* Mg2Cd2Se3Te (Pmm2): HSE06@PBE calculated energy gap 1.73 eV
* Cd3HgTe4 (Pm): RPBE+D3(BJ) calculated energy gap 0.36 eV [measured: Cd0.75Hg0.25Te (alloy, F-43m): optical gap = 1.15 eV (film, electrodeposited as x = 0.72, annealed at 300 C with Hg loss, optical absorption)]